First-principles data

PBE run on CsPtSn4 (I4/mcm), (001) surface, another cut finished: surface energy γ = 0.24 J/m²
PBE run on LiPt (P63/mmc, #194), (0001) face, another cut finished: surface energy γ = 1.39 J/m²
r²SCAN run on NbAsSe2 (R-3m, #166), (0001) face finished: surface energy γ = 0.04 J/m²
r2SCAN+rVV10 run on CaIr2Ge2 (I4/mmm, #139), (001) face, another cut finished: surface energy γ = 1.25 J/m²
r2SCAN+rVV10 run on YIr3B2 (P6/mmm, #191), (11-21) face finished: surface energy γ = 2.36 J/m²
r²SCAN run on Mg2In (Cmcm), (001) surface finished: surface energy γ = 0.44 J/m²
r²SCAN run on OsAl (Pm-3m), (110) surface finished: surface energy γ = 2.65 J/m²
r2SCAN+rVV10 run on LuAu4 (I4/m, #87), (121) face finished: surface energy γ = 1.44 J/m²
PBE run on ReIr (Pmma, #51), (101) face finished: surface energy γ = 3.35 J/m²
r2SCAN+rVV10 run on Sr3NTe (Pm-3m, #221), (100) face finished: surface energy γ = 0.30 J/m²
PBE run on CaAc3 (Pm-3m), (100) surface finished: surface energy γ = 0.64 J/m²
PBE run on CaF2-type nickel disilicide, (111) face, no spin finished: surface energy γ = 1.02 J/m²